{"formula": "trigonal SnMoN", "sg": "P-3, no. 147", "xc": "r2SCAN+rVV10", "density [g cm⁻³]": 6.64, "energy above the convex hull of competing phases [meV per atom]": 122, "E_coh per atom [eV per atom]": 5.04, "electronic density of states at the Fermi level N(EF) [per eV per atom]": 0.21}
{"formula": "Cr2ZnC", "sg": "P63/mmc", "case": "double counting: fixed, bands: pbesol, kelvin: 600", "xc": "PBEsol+DMFT at 600 K with a fixed double counting, paramagnetic", "paramagnetic DMFT band gap [eV]": 0.0, "DMFT quasiparticle mass enhancement m*/mb": 1.50, "Sommerfeld coefficient γ per formula unit from DMFT [mJ/(mol K²)]": 16.7, "maximum persistent local magnetic moment along one axis in the paramagnetic state (DMFT) [μ_B]": 0.50, "largest instantaneous local magnetic moment along one axis from DMFT [μ_B]": 2.05}
{"formula": "MnAu6Zn", "sg": "P4/mmm", "xc": "DFT (r2SCAN)", "volume per atom [Å^3/atom]": 16.8}
{"formula": "hexagonal TiNb3Se6", "sg": "P6322, no. 182", "xc": "r2SCAN+rVV10", "remark": "the magnetic order is undecided", "largest atomic magnetic moment [μ_B]": 0.83, "saturation magnetisation μ_0M_s [T]": 0.06, "spin polarization ratio at the Fermi energy (absolute value) [%]": 76, "E(lowest non-FM order) − E(FM) [meV per magnetic atom]": 2}
{"formula": "orthorhombic NiFeCrO4", "sg": "Imma, no. 74", "xc": "DFT (r2SCAN)", "largest atomic magnetic moment [μ_B]": 3.58, "saturation magnetisation μ_0M_s [T]": 0.00, "E(lowest non-FM order) − E(FM) [meV per magnetic atom]": -205, "observed": "NiFeCrO4 (spinel, Fd-3m): saturation moment per atom = 0.057 μB"}
{"formula": "orthorhombic LuNbO3", "sg": "Pbca, no. 61", "xc": "DFT (r2SCAN)", "calculated minimum direct band gap [eV]": 1.66}
{"formula": "monoclinic CaPbBi2O8", "sg": "P2, no. 3", "xc": "DFT (r2SCAN)", "density [g cm⁻³]": 7.98, "energy above the convex hull of competing phases [meV per atom]": 44, "E_coh per atom [eV per atom]": 4.01}
{"formula": "tetragonal BeSi2Sb2", "sg": "I-4, no. 82", "xc": "r2SCAN+rVV10", "formation enthalpy [eV per atom]": 0.07}
{"formula": "orthorhombic BaCoN", "sg": "Pnma, no. 62", "case": "double counting: following, bands: pbesol, kelvin: 600", "xc": "PBEsol+DMFT at 600 K", "percentage of magnetic-ion-derived states at the poorer edge of the DMFT gap Eg, reported as 0 if Eg is zero or set by a wide band [%]": 0.00}
{"formula": "monoclinic Sb2O3F4", "sg": "C2/c, no. 15", "xc": "diffusion Monte Carlo on cohesion (with LDA's fixed nodes)", "cohesive energy E_coh from diffusion quantum Monte Carlo [eV per atom]": 3.93}
{"formula": "triclinic Mg2Sc2O5", "sg": "P-1, no. 2", "xc": "DFT (r2SCAN)", "magnetization M [μ_B/atom]": 0.00}
{"formula": "trigonal Cr2SnTe5", "sg": "P3, no. 143", "xc": "r2SCAN+rVV10", "formation enthalpy [eV per atom]": -0.34}
{"formula": "tetragonal Li17MgFe18Se20S16", "sg": "I-4, no. 82", "xc": "r2SCAN+rVV10", "magnetization M [μ_B/atom]": 0.01}
{"formula": "NbN2", "sg": "P4/mmm", "xc": "DFT (r2SCAN)", "density [g cm⁻³]": 5.66, "energy above the convex hull of competing phases [meV per atom]": 161, "E_coh per atom [eV per atom]": 6.13, "electronic density of states at the Fermi level N(EF) [per eV per atom]": 0.37}
{"formula": "orthorhombic HfMoTe5", "sg": "Pmn21, no. 31", "case": "nonmagnetic calculation", "xc": "r2SCAN+rVV10", "volume per atom [Å^3/atom]": 28.2}
{"formula": "tetragonal TiIn2Sn", "sg": "P4/mmm, no. 123", "xc": "DFT (r2SCAN)", "remark": "the magnetic order is undecided", "largest atomic magnetic moment [μ_B]": 0.42, "saturation magnetisation μ_0M_s [T]": 0.00, "spin polarization ratio at the Fermi energy (absolute value) [%]": 0.00, "E(lowest non-FM order) − E(FM) [meV per magnetic atom]": -3}